Calculated properties

| Compound | Symmetry | System | Functional | Result | lab value |
|---|---|---|---|---|---|
| Al8C3N4 | Cm | - | r2SCANh | calculated smallest direct band-gap energy Eg,dir 3.10 eV; crystallographic density Dx 3.15 g/cm³; E_compound − E_competing phases 51 meV per atom | Al8C3N4 (R-3m): density = 3.05 g/cm³ |
| monoclinic HfSrRb₂O₄ | P2/c, no. 13 | - | r2SCAN+rVV10 | enthalpy of formation -2.81 eV/atom | - |
| rhombohedral AuSc₂N | R3̄m, no. 166 | - | r2SCAN meta-GGA | crystallographic density Dx 7.91 g/cm³; E_compound − E_competing phases 187 meV per atom; E_coh per atom 5.38 eV/atom; N(EF) 0.56 per eV per atom | - |
| monoclinic ScPb₅KO₁₂ | C2/m, no. 12 | - | r2SCAN+rVV10 | V/N 15.7 Å³ per atom | - |
| (100) tetragonal VNa₂KO₄ surface | I4̄2m, no. 121 | - | r2SCAN meta-GGA | surface energy per unit area 0.61 J m⁻² | - |
| hexagonal Au₃Ag₂Pt₃B | P6̄2m, no. 189 | - | r2SCAN meta-GGA | crystallographic density Dx 16.52 g/cm³; E_coh per atom 4.37 eV/atom; N(EF) 0.28 per eV per atom | - |
| cubic CaB₆O₁₀ (calcium hexaborate) | P2₁3, no. 198 | - | r2SCAN meta-GGA | net magnetization 0.00 μ_B/atom | - |
| Ho5Tm3Ir2Ga2 | F-43m | - | r2SCAN meta-GGA | crystallographic density Dx 10.57 g/cm³; E_compound − E_competing phases 49 meV per atom; N(EF) 0.49 per eV per atom | - |
| monoclinic PdSi₂₃O₄₈ | C2, no. 5 | - | r2SCAN meta-GGA | V/N 12.8 Å³ per atom | - |
| trigonal Cd₂MgP₂ | P3̄m1, no. 164 | - | r2SCAN+rVV10 | bulk modulus K 69 GPa | - |
| orthorhombic AlCoCaSrO₅ | P2₁2₁2₁, no. 19 | - | r2SCAN meta-GGA | V/N 12.5 Å³ per atom | - |
| monoclinic Mo₁₂Ge₁₂Si₁₂H | Pm, no. 6 | spin polarization neglected | r2SCAN meta-GGA | enthalpy of formation -0.28 eV/atom | - |